Formula & Case & Functional & Remark & Result \\
\hline
bare Ru(0001) & reaction SiMe3Cl → SiMe3* + Cl* (SiMe3Cl = chlorotrimethylsilane), 1.01 nm² cell & r²SCAN+rVV10 & not checked against measurements & ΔE, separated reactants → adsorbed products, annealed surface -2.29 eV \\
clean (110) surface of molybdenum & reaction EtOH → C2H5O* + H* (by C-H scission; EtOH = ethanol), in-plane cell area 1.12 nm² & optB88-vdW//r²SCAN+rVV10 & not checked against measurements & energy of the adsorbed products relative to the separated reactants -1.38 eV \\
a-SiO2 & reaction Si-O + HCl → Si-Cl + H-O of one molecule with one Si-O bond, single typical site: bond length 1.61 Å, Si under attack with 4 O neighbors, departing O with 2 Si neighbors and a bond angle of 158° & PBE0-D3(BJ) on r²SCAN+rVV10 geometries & the same calculation in r2SCAN+rVV10 missed its lab check on reaction energies; a learned potential made the glass & reaction energy relative to the gas-phase molecule and the pristine glass (negative = exothermic) 1.03 eV \\